DFT results

[r2SCAN] tetragonal Ga3 Ir4 Sr2 Zn1 (#115): Sr 4d contribution to N(E_F) in states per eV per Sr atom = 0.19, Ir 5d contribution to N(E_F) in states per eV per Ir atom = 0.36, Zn 3d contribution to N(E_F) in states per eV per Zn atom = 0.011, Ga 4s contribution to N(E_F) in states per eV per Ga atom = 0.056, Ga 4p contribution to N(E_F) in states per eV per Ga atom = 0.31
[r2SCAN] orthorhombic In2 Pt1 Sc1 (#63): Sc 3d contribution to N(E_F) in states per eV per Sc atom = 0.79, Pt 5d contribution to N(E_F) in states per eV per Pt atom = 0.15, In 5s contribution to N(E_F) in states per eV per In atom = 0.026, In 5p contribution to N(E_F) in states per eV per In atom = 0.26
[r2SCAN] tetragonal In2 La1 Pd2 (#139): La 5d contribution to N(E_F) in states per eV per La atom = 0.89, La 4f contribution to N(E_F) in states per eV per La atom = 0.14, Pd 4d contribution to N(E_F) in states per eV per Pd atom = 0.28, In 5s contribution to N(E_F) in states per eV per In atom = 0.071, In 5p contribution to N(E_F) in states per eV per In atom = 0.65
[r2SCAN] ScTa2C2 (C2/c): Sc 3d contribution to N(E_F) in states per eV per Sc atom = 0.44, Ta 5d contribution to N(E_F) in states per eV per Ta atom = 0.55, C 2p contribution to N(E_F) in states per eV per C atom = 0.092
[r2SCAN] SrMg2In (P4/nmm): Sr 4d contribution to N(E_F) in states per eV per Sr atom = 0.50, In 5s contribution to N(E_F) in states per eV per In atom = 0.027, In 5p contribution to N(E_F) in states per eV per In atom = 0.85
[r2SCAN] orthorhombic Ag2 Ca7 Pd2 (#44): Ca 3d contribution to N(E_F) in states per eV per Ca atom = 0.38, Pd 4d contribution to N(E_F) in states per eV per Pd atom = 0.068, Ag 4d contribution to N(E_F) in states per eV per Ag atom = 0.021
[r2SCAN] orthorhombic B2 Mn1 (#71): Mn 3d contribution to N(E_F) in states per eV per Mn atom = 0.43, B 2p contribution to N(E_F) in states per eV per B atom = 0.039
[r2SCAN] Hf3AuC (Pm-3m): Hf 5d contribution to N(E_F) in states per eV per Hf atom = 0.47, Au 5d contribution to N(E_F) in states per eV per Au atom = 0.17, C 2p contribution to N(E_F) in states per eV per C atom = 0.067
[r2SCAN] hexagonal C3 Ga1 Ti2 Zr2 (#194): Zr 4d contribution to N(E_F) in states per eV per Zr atom = 0.19, Ti 3d contribution to N(E_F) in states per eV per Ti atom = 0.42, Ga 4s contribution to N(E_F) in states per eV per Ga atom = 0.022, Ga 4p contribution to N(E_F) in states per eV per Ga atom = 0.17, C 2p contribution to N(E_F) in states per eV per C atom = 0.034
[r2SCAN] monoclinic Al1 Pd2 Y2 (#15): Y 4d contribution to N(E_F) in states per eV per Y atom = 0.75, Pd 4d contribution to N(E_F) in states per eV per Pd atom = 0.18, Al 3p contribution to N(E_F) in states per eV per Al atom = 0.70
[r2SCAN+rVV10] orthorhombic Ba1 Sc1 Te3 (#62): Ba 5d contribution to N(E_F) in states per eV per Ba atom = 0.080, Sc 3d contribution to N(E_F) in states per eV per Sc atom = 0.17, Te 5s contribution to N(E_F) in states per eV per Te atom = 0.006, Te 5p contribution to N(E_F) in states per eV per Te atom = 0.66
[r2SCAN] cubic Am1 N1 (#225): Am 6d contribution to N(E_F) in states per eV per Am atom = 0.21, Am 5f contribution to N(E_F) in states per eV per Am atom = 1.61, N 2p contribution to N(E_F) in states per eV per N atom = 0.18